DFT results

At the GGA-PBEsol level, the (11$\bar{2}$0) surface plane of AlIn$_{2}$As$_{2}$Sb (#156) (4.3-Å-thick slab) shows a surface energy γ of 0.47 J/m².
At the SevenNet-l3i5 (machine-learned potential) level, the (111) surface plane of antifluorite SnMg$_{2}$ (#225) (3.9-Å-thick slab) shows a surface energy γ of 0.43 J/m².
At the BLYP level, the (11$\bar{2}$0) surface plane of MgAg intermetallic (#166) (6.0-Å-thick slab) (remark: doubtful: it includes the strain energy of another functional's geometry) shows a surface energy γ of 0.54 J/m².
According to PET-OMat-S (machine-learned potential), the (100) surface of PtNiSi2 (Pmn21) (5.2 Å film) has a surface energy γ of 1.47 J/m².
In experiments on Ta (bcc, Im-3m), the mean surface energy is 2.8 J/m². At the EAM (force field) level, the (001) surface plane of bcc Ta (13.1-Å-thick slab) shows a surface energy γ of 2.03 J/m².
At the PBE+D3(BJ) level, the (11$\bar{2}$0) surface plane of AlGaNP (#160) (3.5-Å-thick slab) (remark: doubtful: it includes the strain energy of another functional's geometry) shows a surface energy γ of 0.75 J/m².
According to GGA-PBE, the (0001) surface plane of zirconium nitride (Zr$_{3}$N$_{2}$) (#167) (10.4-Å-thick slab) (remark: doubtful: it includes the strain energy of another functional's geometry) has a surface energy γ of 2.41 J/m².
At the PBEsol+D3(BJ) level, the (11-20) surface of Ga2CO (P3m1) (9.9 Å film) (remark: doubtful: it includes the strain energy of another functional's geometry) shows a surface energy γ of 1.58 J/m².
According to LDA, the (11$\bar{2}$0) surface plane of MgBi intermetallic (#187) (3.6-Å-thick slab) (remark: doubtful: it includes the strain energy of another functional's geometry) has a surface energy γ of 0.46 J/m².
When Al (Fm-3m) is measured, the mean surface energy is 1.14 J/m² (in ultra high vacuum or helium). According to MEAM (force field), the (10$\bar{1}$0) surface plane of dhcp Al (9.9-Å-thick slab) has a surface energy γ of 0.65 J/m².
At the GGA-PBE level, the (11$\bar{2}$0) surface plane of CuPt-ordered AlInP$_{2}$ (4.0-Å-thick slab) (remark: doubtful: it includes the strain energy of another functional's geometry) shows a surface energy γ of 0.57 J/m².
At the MACE-MPA-0 (machine-learned potential) level, the (10-10) surface of h-ZrRuP (P-62m) (22.2 Å film) shows a surface energy γ of 1.99 J/m².
At the MACE-MPA-0 (machine-learned potential) level, the (11$\bar{2}$0) surface plane of ZnSiN$_{2}$ (#156) (6.1-Å-thick slab) shows a surface energy γ of 1.02 J/m².
At the PET-OMat-S (machine-learned potential) level, the (001) surface plane of cubic NiAs$_{2}$ (8.7-Å-thick slab) shows a surface energy γ of 0.67 J/m².
According to GGA-PBEsol, the (11$\bar{2}$0) surface plane of GaInAsSb (#156) (4.3-Å-thick slab) has a surface energy γ of 0.33 J/m².
At the MACE-MPA-0 (machine-learned potential) level, the (100) surface plane of MgSiO$_{3}$ (#12) (10.3-Å-thick slab) shows a surface energy γ of 0.86 J/m².